Relaxed structures from a DFT study of adsorbed atomic C on the (111) surface of Al (Fm-3m); unreconstructed, with the B step (close-packed, with a triangular microfacet), on the vicinal (332) surface with terraces 13.1 Å wide, one C per 8.5 Å of step

They can include metastable forms, forms that only their symmetry keeps from distorting, and reference structures, such as a clean host or a free molecule. Many lattices were held, and may come from another functional.

A slab (27 Al atoms), relaxed in PBEsol with the first 13 atoms held:
27
Lattice="2.8407 0 0 0 13.3239 0 0 0 25.1" pbc="T T F"
Al 1.42 8.479 5.483
Al 0 10.901 5.911
Al 1.42 0 6.339
Al 0 2.423 6.768
Al 1.42 4.845 7.196
Al 0 7.268 7.624
Al 1.42 9.69 8.052
Al 0 12.113 8.481
Al 1.42 1.211 8.909
Al 0 3.634 9.337
Al 1.42 6.056 9.765
Al 0 8.479 10.194
Al 1.42 10.901 10.622
Al 0 0.007 11.086
Al 1.42 2.439 11.495
Al 0 4.885 11.979
Al 1.42 7.284 12.412
Al 0 9.69 12.809
Al 1.42 12.11 13.25
Al 0 1.21 13.682
Al 1.42 3.641 14.093
Al 0 6.123 14.675
Al 1.42 8.521 15.035
Al 0 10.885 15.447
Al 1.42 13.275 15.88
Al 0 2.303 16.288
Al 1.42 4.677 16.654

A slab (81 Al and 1 C atoms), relaxed in PBEsol with the first 39 atoms held:
82
Lattice="8.522 0 0 0 13.3239 0 0 0 25.1" pbc="T T F"
Al 1.42 8.479 5.483
Al 4.261 8.479 5.483
Al 7.102 8.479 5.483
Al 0 10.901 5.911
Al 2.841 10.901 5.911
Al 5.681 10.901 5.911
Al 1.42 0 6.339
Al 4.261 0 6.339
Al 7.102 0 6.339
Al 0 2.423 6.768
Al 2.841 2.423 6.768
Al 5.681 2.423 6.768
Al 1.42 4.845 7.196
Al 4.261 4.845 7.196
Al 7.102 4.845 7.196
Al 0 7.268 7.624
Al 2.841 7.268 7.624
Al 5.681 7.268 7.624
Al 1.42 9.69 8.052
Al 4.261 9.69 8.052
Al 7.102 9.69 8.052
Al 0 12.113 8.481
Al 2.841 12.113 8.481
Al 5.681 12.113 8.481
Al 1.42 1.211 8.909
Al 4.261 1.211 8.909
Al 7.102 1.211 8.909
Al 0 3.634 9.337
Al 2.841 3.634 9.337
Al 5.681 3.634 9.337
Al 1.42 6.056 9.765
Al 4.261 6.056 9.765
Al 7.102 6.056 9.765
Al 0 8.479 10.194
Al 2.841 8.479 10.194
Al 5.681 8.479 10.194
Al 1.42 10.901 10.622
Al 4.261 10.901 10.622
Al 7.102 10.901 10.622
Al 5.681 0.002 11.035
Al 0.025 13.295 11.066
Al 2.815 13.295 11.066
Al 4.255 2.417 11.437
Al 7.108 2.417 11.437
Al 1.42 2.434 11.451
Al 5.681 4.834 11.894
Al 0.001 4.851 11.901
Al 2.839 4.851 11.901
Al 1.42 7.255 12.305
Al 4.262 7.263 12.325
Al 7.101 7.263 12.325
Al 2.852 9.67 12.752
Al 5.681 9.666 12.779
Al 8.511 9.67 12.752
Al 4.271 12.097 13.182
Al 7.092 12.097 13.182
Al 1.42 12.061 13.46
Al 2.845 1.203 13.597
Al 5.681 1.199 13.574
Al 8.518 1.203 13.597
Al 1.42 3.613 14.008
Al 4.267 3.607 13.986
Al 7.095 3.607 13.986
Al 2.85 6.038 14.504
Al 5.681 6.049 14.49
Al 8.512 6.038 14.504
Al 1.42 8.358 14.87
Al 4.285 8.39 14.936
Al 7.078 8.39 14.936
Al 3.062 10.696 15.372
Al 8.3 10.696 15.372
Al 5.681 10.903 15.37
C 1.42 11.69 15.503
Al 4.321 0.036 15.743
Al 7.041 0.036 15.743
Al 1.42 0.243 15.908
Al 2.888 2.412 16.191
Al 5.681 2.407 16.157
Al 8.474 2.412 16.191
Al 1.42 4.741 16.538
Al 4.273 4.776 16.547
Al 7.089 4.776 16.547

A slab (81 Al and 1 C atoms), relaxed in PBEsol with the first 39 atoms held:
82
Lattice="8.522 0 0 0 13.3239 0 0 0 25.1" pbc="T T F"
Al 1.42 8.479 5.483
Al 4.261 8.479 5.483
Al 7.102 8.479 5.483
Al 0 10.901 5.911
Al 2.841 10.901 5.911
Al 5.681 10.901 5.911
Al 1.42 0 6.339
Al 4.261 0 6.339
Al 7.102 0 6.339
Al 0 2.423 6.768
Al 2.841 2.423 6.768
Al 5.681 2.423 6.768
Al 1.42 4.845 7.196
Al 4.261 4.845 7.196
Al 7.102 4.845 7.196
Al 0 7.268 7.624
Al 2.841 7.268 7.624
Al 5.681 7.268 7.624
Al 1.42 9.69 8.052
Al 4.261 9.69 8.052
Al 7.102 9.69 8.052
Al 0 12.113 8.481
Al 2.841 12.113 8.481
Al 5.681 12.113 8.481
Al 1.42 1.211 8.909
Al 4.261 1.211 8.909
Al 7.102 1.211 8.909
Al 0 3.634 9.337
Al 2.841 3.634 9.337
Al 5.681 3.634 9.337
Al 1.42 6.056 9.765
Al 4.261 6.056 9.765
Al 7.102 6.056 9.765
Al 0 8.479 10.194
Al 2.841 8.479 10.194
Al 5.681 8.479 10.194
Al 1.42 10.901 10.622
Al 4.261 10.901 10.622
Al 7.102 10.901 10.622
Al 2.842 0.001 11.044
Al 5.68 0.001 11.044
Al 0 13.319 11.033
Al 1.419 2.426 11.445
Al 4.261 2.424 11.44
Al 7.103 2.426 11.445
Al 0 4.866 11.898
Al 2.838 4.85 11.902
Al 5.684 4.85 11.902
Al 1.41 7.274 12.334
Al 4.261 7.258 12.318
Al 7.112 7.274 12.334
Al 2.845 9.67 12.722
Al 5.677 9.67 12.722
Al 0 9.703 12.765
Al 4.261 12.112 13.141
Al 1.42 12.1 13.2
Al 7.102 12.1 13.2
Al 0 1.204 13.597
Al 2.832 1.188 13.605
Al 5.69 1.188 13.605
Al 1.426 3.645 13.972
Al 4.261 3.597 13.987
Al 7.096 3.645 13.972
Al 0 6.132 14.533
Al 2.844 6.089 14.516
Al 5.678 6.089 14.516
Al 1.449 8.477 14.926
Al 4.261 8.473 14.888
Al 7.073 8.477 14.926
Al 2.886 10.85 15.272
Al 5.636 10.85 15.272
Al 0 10.733 15.451
Al 4.261 13.256 15.773
Al 1.535 13.318 15.887
Al 6.987 13.318 15.887
Al 0 2.424 16.091
Al 2.845 2.356 16.163
Al 5.677 2.356 16.163
Al 4.261 4.719 16.527
Al 1.423 4.755 16.515
Al 7.099 4.755 16.515
C 0 12.346 16.485

A slab (81 Al and 1 C atoms), relaxed in PBEsol with the first 39 atoms held:
82
Lattice="8.522 0 0 0 13.3239 0 0 0 25.1" pbc="T T F"
Al 1.42 8.479 5.483
Al 4.261 8.479 5.483
Al 7.102 8.479 5.483
Al 0 10.901 5.911
Al 2.841 10.901 5.911
Al 5.681 10.901 5.911
Al 1.42 0 6.339
Al 4.261 0 6.339
Al 7.102 0 6.339
Al 0 2.423 6.768
Al 2.841 2.423 6.768
Al 5.681 2.423 6.768
Al 1.42 4.845 7.196
Al 4.261 4.845 7.196
Al 7.102 4.845 7.196
Al 0 7.268 7.624
Al 2.841 7.268 7.624
Al 5.681 7.268 7.624
Al 1.42 9.69 8.052
Al 4.261 9.69 8.052
Al 7.102 9.69 8.052
Al 0 12.113 8.481
Al 2.841 12.113 8.481
Al 5.681 12.113 8.481
Al 1.42 1.211 8.909
Al 4.261 1.211 8.909
Al 7.102 1.211 8.909
Al 0 3.634 9.337
Al 2.841 3.634 9.337
Al 5.681 3.634 9.337
Al 1.42 6.056 9.765
Al 4.261 6.056 9.765
Al 7.102 6.056 9.765
Al 0 8.479 10.194
Al 2.841 8.479 10.194
Al 5.681 8.479 10.194
Al 1.42 10.901 10.622
Al 4.261 10.901 10.622
Al 7.102 10.901 10.622
Al 0.003 -0.001 11.046
Al 2.837 -0.001 11.046
Al 5.681 13.313 11.044
Al 1.42 2.427 11.437
Al 4.258 2.43 11.456
Al 7.105 2.43 11.456
Al 0.006 4.857 11.914
Al 2.835 4.857 11.914
Al 5.681 4.874 11.935
Al 1.42 7.29 12.277
Al 4.274 7.277 12.324
Al 7.089 7.277 12.324
Al 5.681 9.691 12.749
Al 0.014 9.652 12.782
Al 2.827 9.652 12.782
Al 1.42 12.06 13.202
Al 4.258 12.074 13.188
Al 7.105 12.074 13.188
Al 2.842 1.155 13.597
Al 5.681 1.166 13.592
Al 8.521 1.155 13.597
Al 1.42 3.528 13.971
Al 4.266 3.583 14.012
Al 7.097 3.583 14.012
Al 2.996 6.047 14.452
Al 8.366 6.047 14.452
Al 5.681 6.105 14.637
Al 4.319 8.548 14.907
Al 7.043 8.548 14.907
Al 1.42 8.469 15.079
Al 5.681 10.927 15.35
Al 0.007 10.846 15.373
Al 2.834 10.846 15.373
C 1.42 6.553 15.534
Al 1.42 13.261 15.794
Al 4.236 13.26 15.779
Al 7.127 13.26 15.779
Al 5.681 2.264 16.146
Al 0.032 2.338 16.171
Al 2.809 2.338 16.171
Al 1.42 4.833 16.523
Al 4.303 4.592 16.585
Al 7.06 4.592 16.585

A slab (81 Al and 1 C atoms), relaxed in PBEsol with the first 39 atoms held:
82
Lattice="8.522 0 0 0 13.3239 0 0 0 25.1" pbc="T T F"
Al 1.42 8.479 5.483
Al 4.261 8.479 5.483
Al 7.102 8.479 5.483
Al 0 10.901 5.911
Al 2.841 10.901 5.911
Al 5.681 10.901 5.911
Al 1.42 0 6.339
Al 4.261 0 6.339
Al 7.102 0 6.339
Al 0 2.423 6.768
Al 2.841 2.423 6.768
Al 5.681 2.423 6.768
Al 1.42 4.845 7.196
Al 4.261 4.845 7.196
Al 7.102 4.845 7.196
Al 0 7.268 7.624
Al 2.841 7.268 7.624
Al 5.681 7.268 7.624
Al 1.42 9.69 8.052
Al 4.261 9.69 8.052
Al 7.102 9.69 8.052
Al 0 12.113 8.481
Al 2.841 12.113 8.481
Al 5.681 12.113 8.481
Al 1.42 1.211 8.909
Al 4.261 1.211 8.909
Al 7.102 1.211 8.909
Al 0 3.634 9.337
Al 2.841 3.634 9.337
Al 5.681 3.634 9.337
Al 1.42 6.056 9.765
Al 4.261 6.056 9.765
Al 7.102 6.056 9.765
Al 0 8.479 10.194
Al 2.841 8.479 10.194
Al 5.681 8.479 10.194
Al 1.42 10.901 10.622
Al 4.261 10.901 10.622
Al 7.102 10.901 10.622
Al 0.015 0.008 11.035
Al 2.826 0.008 11.035
Al 5.681 0.022 11.003
Al 1.42 2.436 11.443
Al 4.247 2.436 11.448
Al 7.116 2.436 11.448
Al 0.015 4.871 11.925
Al 2.825 4.871 11.925
Al 5.681 4.854 11.928
Al 4.258 7.259 12.331
Al 7.105 7.259 12.331
Al 1.42 7.28 12.374
Al 2.856 9.671 12.733
Al 5.681 9.687 12.744
Al 8.507 9.671 12.733
Al 4.28 12.138 13.117
Al 7.083 12.138 13.117
Al 1.42 12.076 13.193
Al 0.019 1.163 13.608
Al 2.822 1.163 13.608
Al 5.681 1.202 13.579
Al 1.42 3.587 14
Al 4.234 3.609 13.993
Al 7.129 3.609 13.993
Al 5.681 6.049 14.565
Al 0.04 6.141 14.582
Al 2.8 6.141 14.582
Al 4.292 8.435 14.891
Al 7.071 8.435 14.891
Al 1.42 8.818 15.098
Al 3.198 10.886 15.253
Al 8.165 10.886 15.253
Al 5.681 10.84 15.386
Al 4.3 0.004 15.734
Al 7.063 0.004 15.734
C 1.42 10.819 15.894
Al 1.42 12.913 15.91
Al 0.035 2.234 16.175
Al 2.806 2.234 16.175
Al 5.681 2.344 16.168
Al 1.42 4.642 16.535
Al 4.226 4.663 16.523
Al 7.137 4.663 16.523
